Computed values

1. MgCd3S4 [Cmmm, No. 65]: PET-OMat-S (machine-learned potential) energy of formation -0.73 eV/atom
2. V2NbMoO8 [Cmmm]: DFT (PBE) energy of formation -2.32 eV/atom
3. cesium hexafluorosilicate [Fm-3m, No. 225]: PBEsol+D3 energy of formation -3.40 eV/atom; vs experimental value: formation enthalpy -3.226 eV/atom (298 K)
4. SnFe2Si [P-6m2, No. 187]: MACE-MPA-0 (machine-learned potential) energy of formation -0.13 eV/atom